First-principles data

| Compound | Space group | System | Theory | Result |
|---|---|---|---|---|
| TaAu | Cmcm, No. 63 | - | HSE12s | density of states N(E) averaged over approximately E_F ± 0.2 eV 0.605 states/eV per atom; average electron speed at the Fermi level 4.895 10⁵ m/s; shear modulus (VRH average) 50.54 GPa; VRH Young's modulus 139.6 GPa; Poisson's ratio (Voigt–Reuss–Hill average) 0.381; polycrystalline longitudinal elastic wave velocity v_l 3.821 km s⁻¹ |
| BaCa4Te5 | C2/m | -3% biaxial strain in the (001) plane | PBEsol | total energy per atom referenced to zero strain 15.08 meV/atom; mean biaxial stress (tension positive) -2.518 GPa |